Computed values

- Na4ScSbO6 [C2, no. 5]: HSE06 calculated band gap E_g 4.85 eV
- K3La3PuO8 [R-3m, no. 166]: r2SCAN shifted to the HSE06 gap refractive index at 589 nm (E ⊥ c) 1.86, index of refraction for c-polarized light (589 nm) 1.72